DFT results

Task: estimate the rVV10 result for CrGa$_{2}$S$_{4}$ in P-3m1, no. 164.
Answer: formation energy -0.7 eV per atom

Task: estimate the SevenNet-0 (machine-learned potential) result for GdTiO$_{3}$ in P6$_{3}$/mmc, no. 194.
Answer: formation energy -3.2 eV per atom